When an O atom (neighbours Ga at 1.85 Å (which has 3 O), Zn at 2.02 Å (4 O), In at 2.20 Å (5 O), Zn at 2.29 Å (4 O); 2.61 Å from the defect) at an O vacancy (charge +1; the missing O was bonded to 1 In, 1 Ga and 1 Zn; nearest metals Ga at 1.9 Å, Zn at 2.3 Å, In at 2.5 Å, Zn at 3.2 Å and In at 3.4 Å) in amorphous InGaZnO4 is calculated with HSE06 on r2SCAN geometries (remark: not checked against measurements; a learned potential made the glass; it may ionize in a larger cell; this form is never the stable one in HSE06), the ¹⁷O a_iso is -81.0 MHz, the smallest-magnitude principal component of the oxygen-17 hyperfine interaction is -71.0 MHz, the intermediate-magnitude principal component of the oxygen-17 hyperfine interaction is -71.0 MHz and the ¹⁷O hyperfine coupling Azz (largest-magnitude principal value) is -101 MHz.